Simulation summary

ωB97M-V//ωB97X-D3(BJ) run on the gas-phase dissociation WF2Cl4 → WFCl4 + F (remark: not checked against measurements) finished: bond dissociation energy at 0 K = 3.75 eV
ωB97M-V//ωB97X-D3(BJ) run on reaction MoO2Cl(g) → MoO2(g) + Cl(g) (remark: not checked against measurements) finished: bond dissociation energy at 0 K = 4.53 eV
ωB97M-V//ωB97X-D3(BJ) run on the gas-phase dissociation In(C5Me5) → In + C5Me5 (remark: not checked against measurements) finished: bond dissociation energy at 0 K = 2.83 eV
B2GP-PLYP-D3(BJ)//ωB97X-D3(BJ) run on the gas-phase dissociation i-C3F7 → C3F6 + F, parent molecule: heptafluoroisopropyl radical (remark: not checked against measurements) finished: bond dissociation energy at 0 K = 2.78 eV
ωB97M-V//ωB97X-D3(BJ) run on gas-phase dissociation α-terpinene → C9H13 (SMILES C[CH]C1=CC=C(C)CC1) + CH3, parent molecule: 1-isopropyl-4-methyl-1,3-cyclohexadiene (remark: not checked against measurements) finished: bond dissociation energy at 0 K = 2.86 eV
PBE0-D3(BJ)//ωB97X-D3(BJ) run on reaction RuBr3(g) → RuBr2(g) + Br(g) (remark: not checked against measurements) finished: bond dissociation energy at 0 K = 2.04 eV
CCSD(T)//ωB97X-D3(BJ) run on reaction CFClBr(g) → CFCl(g) + Br(g) (remark: not checked against measurements) finished: bond dissociation energy at 0 K = 1.77 eV
CCSD(T)//ωB97X-D3(BJ) run on reaction SnH2(C2H4)(g) → SnH(C2H4)(g) + H(g) (remark: not checked against measurements) finished: bond dissociation energy at 0 K = 2.62 eV
CCSD(T)//ωB97X-D3(BJ) run on reaction CFI3(g) → CFI2(g) + I(g) (remark: not checked against measurements) finished: bond dissociation energy at 0 K = 1.79 eV
r2SCAN-D4//ωB97X-D3(BJ) run on Mo + PF3 dissociation channel of the isolated Mo(PF3) molecule (remark: not checked against measurements; a ground state's spin is unsure) finished: bond dissociation energy at 0 K = 0.18 eV
r2SCAN-D4//ωB97X-D3(BJ) run on gas-phase dissociation W(NMe2) → W + NMe2 (remark: not checked against measurements; includes a large, rough spin-orbit shift; a ground state's spin is unsure) finished: bond dissociation energy at 0 K = 3.01 eV
B2GP-PLYP-D3(BJ)//ωB97X-D3(BJ) run on the gas-phase dissociation SeF5 → SeF4 + F (remark: not checked against measurements) finished: bond dissociation energy at 0 K = 1.16 eV
PBE0-D3(BJ)//ωB97X-D3(BJ) run on the gas-phase dissociation SiCpH3 → SiH3 + Cp (remark: not checked against measurements) finished: bond dissociation energy at 0 K = 2.86 eV
r2SCAN-D4//ωB97X-D3(BJ) run on gas-phase dissociation Ru(allyl)(CO)3 → Ru(CO)3 + allyl (remark: not checked against measurements) finished: bond dissociation energy at 0 K = 2.52 eV
B2GP-PLYP-D3(BJ)//ωB97X-D3(BJ) run on gas-phase dissociation GaF3(NCMe) → GaF3 + MeCN, NCMe: acetonitrile (remark: not checked against measurements) finished: bond dissociation energy at 0 K = 1.21 eV
ωB97M-V//ωB97X-D3(BJ) run on vapor-phase WCl3(OH) splitting into neutral WCl3 and OH fragments (remark: not checked against measurements) finished: bond dissociation energy at 0 K = 4.16 eV
r2SCAN-D4//ωB97X-D3(BJ) run on Al + OH dissociation channel of the isolated Al(OH) molecule (remark: not checked against measurements) finished: bond dissociation energy at 0 K = 5.45 eV
B2GP-PLYP-D3(BJ)//ωB97X-D3(BJ) run on gas-phase dissociation MoCl4(NEt2) → MoCl3(NEt2) + Cl (remark: not checked against measurements) finished: bond dissociation energy at 0 K = 2.50 eV
PBE0-D3(BJ)//ωB97X-D3(BJ) run on reaction CuO2(g) → CuO(g) + O(g) (remark: not checked against measurements; the double hybrid and the other functionals disagree; a ground state's spin is unsure) finished: bond dissociation energy at 0 K = 2.73 eV
r2SCAN-D4//ωB97X-D3(BJ) run on gas-phase dissociation Cu(OMe) → Cu + OCH3 (remark: not checked against measurements) finished: bond dissociation energy at 0 K = 2.45 eV
B2GP-PLYP-D3(BJ)//ωB97X-D3(BJ) run on the gas-phase dissociation AlCl(NMe3) → Al(NMe3) + Cl (remark: not checked against measurements) finished: bond dissociation energy at 0 K = 5.14 eV
PBE0-D3(BJ)//ωB97X-D3(BJ) run on gas-phase dissociation Hf(NEt2)4 → Hf(NEt2)3 + NEt2 (remark: not checked against measurements) finished: bond dissociation energy at 0 K = 3.92 eV
B2GP-PLYP-D3(BJ)//ωB97X-D3(BJ) run on gas-phase dissociation ZnEt2(PMe3) → ZnEt(PMe3) + C2H5 (remark: not checked against measurements) finished: bond dissociation energy at 0 K = 2.80 eV
r2SCAN-D4//ωB97X-D3(BJ) run on the gas-phase dissociation Hhfac → CF3CCHC(O)CF3 + OH, parent molecule: hexafluoroacetylacetone (enol) (remark: not checked against measurements) finished: bond dissociation energy at 0 K = 5.08 eV